Simulation summary

formula  space group  case  theory  remark  maximum zone-center phonon frequency (no LO-TO splitting) [cm⁻¹]
YLi4Ag  F-43m  -  HISS  without LO-TO splitting  512
tetragonal CuAgIn4  P4/mmm  -  PBEsol  without LO-TO splitting  166
cubic V6PtAl  Pm-3  -  PBEsol  without LO-TO splitting  363
monoclinic Sn6S5Se  C2/m  on the lattice of Pb6S5Se  PBEsol  without LO-TO splitting  192